Simulation summary

compound & method & result \\
\hline
Mg diffusion hop via O-Sn-O, with Sn on the Si⁴⁺ site, in SiO$_{2}$/Si(110) interface model A (around site 20, ∠Si-O-Si = 139° and 135°) & r2SCAN (VASP, on a learned potential's structure, cutoff ev: 750, spin orbit: False) & E$_{f}$ (relative to the atom in c-Si) -5.72 eV \\
Na diffusion via the O-Si⁴⁺-O pathway in amorphous SiO$_{2}$ (model D, site 40, Si-O-Si bond angles of 123° and 128°) & DFT-HSE06 & E$_{f}$ (relative to the atom in c-Si) -0.95 eV \\
S migration along the Si¹⁺–O–Si⁴⁺ path at the Si(110)/SiO$_{2}$ interface (model C, crossing 10, ∠Si–O–Si = 135°) & PET-MAD (a learned potential) & E$_{f}$ (relative to the atom in c-Si) 1.55 eV \\
As hopping along O-Si⁴⁺-O at a Si(111)/SiO2 interface, model A (around 14: Si-O-Si 139° and 118°) & HSE06 (VASP, on relaxed structures, arrangements: 3) & E$_{f}$ (relative to the atom in c-Si) 6.05 eV \\
across-type hop 12 of one Si atom along Si²⁺–O–C at the Si(110)–SiO$_{2}$ boundary (model D, 134° Si–O–Si bridge with its Si³⁺ replaced by C) & HSE06 (CP2K, on relaxed structures, auxiliary basis: admm-tz2p) & E$_{f}$ (relative to the atom in c-Si) 2.49 eV \\
arsenic jump along O–Si(IV)–S, with sulfur replacing oxygen, at the interface between Si(110) and SiO$_{2}$ at a strain of -5.0% (site 20 of model E, Si–O–Si angles of 148° and 132°) & HSE06 (VASP, on relaxed structures, arrangements: 6, force limit: 0.035, mesh: 3) & E$_{f}$ (relative to the atom in c-Si) 4.52 eV \\
N diffusing via the O-Si⁴⁺-O path in amorphous SiO$_{2}$ at a strain of +4.5% (model A, site 59, Si-O-Si bond angles of 133° and 174°) & DFT-HSE06 & E$_{f}$ (relative to the atom in c-Si) 2.55 eV; energy difference for the hop (final minus initial) 1.16 eV \\
C migration along the Si⁰-Si³⁺-O path at the Si(110)/SiO$_{2}$ interface (model G, entry 17, Si-Si bond length 2.33 Å, Si-O-Si angle 136°) & HSE06 (VASP, on relaxed structures, mesh: 1, relaxer: hse06) & E$_{f}$ (relative to the atom in c-Si) 0.17 eV \\
interfacial He migration in Si(110)/SiO$_{2}$ (model B, path Si⁰-Si¹⁺-O, entry 28: r(Si-Si) = 2.34 Å, θ(Si-O-Si) = 133°) & r2SCAN (CP2K, relaxed, arrangements: 3) & E$_{f}$ (relative to the atom in c-Si) -1.16 eV \\
Ge hopping along Si²⁺-O-C(for Si³⁺) at a Si(110)/SiO2 interface, model D (across 12: Si-O-Si 134°) & r2SCAN (VASP, relaxed, arrangements: 3, cutoff ev: 600, force limit: 0.015, mesh: 3) & E$_{f}$ (relative to the atom in c-Si) 2.42 eV \\
Si hopping along Si⁰-Si¹⁺-O at a Si(110)/SiO2 interface, model B (entry 30: Si-Si 2.34 Å, Si-O-Si 133°) & HSE06 (CP2K, on relaxed structures) & E$_{f}$ (relative to the atom in c-Si) 3.57 eV \\
Ge moving along the O-Si⁴⁺-O linkage at the boundary of SiO$_{2}$ with (110)-oriented silicon (structure D, around site 9, 127° and 125° Si-O-Si bridges) & DFT-HSE06 & E$_{f}$ (relative to the atom in c-Si) 4.31 eV; energy difference for the hop (final minus initial) -1.12 eV; activation barrier E$_{a}$ for the diffusion jump 1.16 eV \\
Sb hopping along Si³⁺-O-Si⁴⁺ at a Si(110)/SiO2 interface, model A (across 5: Si-O-Si 131°) & DFT-HSE06 & E$_{f}$ (relative to the atom in c-Si) 1.53 eV \\
Ga hopping along Si²⁺-O-Si²⁺ at a thick Si(001)/SiO2 interface, model E (across 19: Si-O-Si 150°) & HSE06 (CP2K, on relaxed structures, arrangements: 3, auxiliary basis: admm-tz2p, mesh: 1, spin orbit: False) & E$_{f}$ (relative to the atom in c-Si) 2.85 eV \\
B migration along the Si⁰–Si²⁺–O path at the Si(001)/SiO$_{2}$ interface (model B, entry 20, Si–Si bond length 2.36 Å, Si–O–Si bond angle 142°) & r2SCAN (VASP, on a learned potential's structure, mesh: 2) & E$_{f}$ (relative to the atom in c-Si) 3.26 eV \\
P hopping along Si⁰-Si³⁺-O at a rough Si(001)/SiO2 interface (entry 2: Si-Si 2.27 Å, Si-O-Si 124°) & HSE06 (VASP, on relaxed structures, arrangements: 3, force limit: 0.04) & E$_{f}$ (relative to the atom in c-Si) 2.55 eV \\